Simulation summary

| Compound | Symmetry | Case | Method | Remark | Result |
|---|---|---|---|---|---|
| monoclinic PbSnLi4S4Se2 | Cm, No. 8 | - | PET-OMAD-S (machine-learned potential) | - | volume 23.3 Å³/atom |
| FeCoAl2 | P4/mmm | neutral Co-on-Al antisite, under +2.25% of biaxial strain in the (001) plane, 32-atom cell | DFT-PBEsol | - | mean outward shift of the defect site's first shell of neighbours -0.016 Å; largest shift of a host atom 0.058 Å |
| tetragonal ZnNbSc2 | P4/mmm, No. 123 | neutral Nb-on-Sc antisite, supercell of 32 atoms | DFT-HSE06 | - | density of states within about 0.4 eV of the Fermi level 0.642 states/eV per atom |
| CuAl2-type Fe2B | - | Au incorporated on the Fe sublattice, site fraction 1/16 | DFT-PBEsol | - | density of states within about 0.4 eV of the Fermi level 0.815 states/eV per atom; spin polarisation near the Fermi level -14.94 %; net spin moment of the cell 25.98 μB; largest spin moment on one atom 1.934 μB |
| hexagonal NiCuO2 | P63/mmc, No. 194 | Co incorporated on the Ni sublattice, site fraction 1/8 | PBEsol+DMFT | - | largest lasting moment of a d shell in the paramagnet 1.567 μB; largest instantaneous moment of a d shell 1.736 μB |
| triclinic CoEu2S2Te2O14 | P-1, No. 2 | Se incorporated on the O sublattice (site 7 of 7), site fraction 1/28 | DFT-HSE06 | - | substitution energy 4.02 eV |
| orthorhombic MoWV6 | Amm2, No. 38 | neutral H in an interstitial position, vs. pure elements, 32 atoms/cell | MACE-MPA-0 (machine-learned potential) | - | formation energy -0.27 eV |
| tetragonal CuPd2Hf(1 0 0) surface | I4/mmm, No. 139 | thickness t = 7.9 Å | r²SCAN+SOC | doubtful: it includes the strain energy of another functional's geometry | surface energy 2.14 J/m2 |
| Nb2Mo2WAl | Cm | - | DFT (LDA) | doubtful: it includes the strain energy of another functional's geometry | energy of mixing from Mo4WAl and Nb4WAl in the C2/m structure -2.778 meV/atom |
| rhombohedral In3Sc2N5 | R3m, No. 160 | - | DFT-PBEsol | - | hole mass (harmonic mean over directions) 0.471 m_e; shear modulus (Hill average) 47.31 GPa; Young's modulus (Hill average) 127.6 GPa; elastic constant C11 229.7 GPa; elastic constant C12 111.5 GPa |
| AlB2-type MgB2 | - | Ni incorporated on the Mg sublattice, site fraction 1/8 | DFT-PBEsol | - | density of states within about 0.4 eV of the Fermi level 0.236 states/eV per atom |
| rhombohedral Al8Ca3Ba | R3m, No. 160 | neutral vacancy on the Al sublattice (site 3 of 4), vs. pure elements, 48 atoms/cell | DFT-r2SCAN | - | formation energy 1.22 eV |
| monoclinic TiZrS2Se2 | P2/m, No. 10 | atomically thin sheet, 2L | r²SCAN+rVV10 | - | ionization potential 5.82 eV |
| rhombohedral Ga2Zn2LaCa2 | R-3m, No. 166 | neutral vacancy on the Zn sublattice, supercell of 28 atoms | DFT-PBEsol | - | density of states within about 0.4 eV of the Fermi level 0.632 states/eV per atom |
| rhombohedral BiBa3O | R-3m, No. 166 | - | DFT-r2SCAN | - | lattice constant a 7.700 Å; lattice constant c 9.437 Å |
| Fr2AsP2 | Fmmm | neutral P-on-As antisite, 30-atom cell, from the pure elements | r²SCAN+rVV10 | doubtful: it includes the strain energy of another functional's geometry | formation energy -0.09 eV |
| monoclinic Nb4TaSe2S2 | C2/m, No. 12 | - | AM05 | - | density of states within about 0.4 eV of the Fermi level 0.533 states/eV per atom |
| AlGa3PSb3 | - | (11-20)-oriented slab, thickness t ≈ 8 Å (ordered-cell indices), As substitution at the outermost Sb sites | HISS | - | ionization potential 5.70 eV |
| A15 IrNb3 | - | Zn incorporated on the Ir sublattice, site fraction 1/8 | HLE17 | - | density of states within about 0.4 eV of the Fermi level 0.959 states/eV per atom |
| tetragonal Zn3MgBa2Si4 | P-4m2, No. 115 | K incorporated on the Ba sublattice, site fraction 1/8 | DFT-PBEsol | - | substitution energy 1.87 eV |
| Pd2AgGa | - | (110) film, about 8 Å thick | DFT-PBEsol | - | calculated band gap 0.00 eV |
| orthorhombic CrWO4(0 1 0) surface | Cmmm, No. 65 | thickness t = 10.0 Å | DFT-PBEsol | not the ground state | work function 4.83 eV |
| tetragonal Cd4MgS3Te2(1 0 0) surface | I-4m2, No. 119 | thickness t = 4.3 Å | DFT-r2SCAN | - | electron affinity 3.73 eV |
| HgGeS | - | (11-20)-oriented slab, approximately 9 Å thick, with Sn on the outermost Ge sites | DFT (LDA) | - | ionization potential 4.79 eV |